[PBEsol] thorium diantimonide, slab model of the (100) surface, approximately 9 Å thick, with Bi on the outermost Sb sites (remark: doubtful): electronic DOS in a window of about ±0.2 eV centered on the Fermi energy = 0.731 states/eV per atom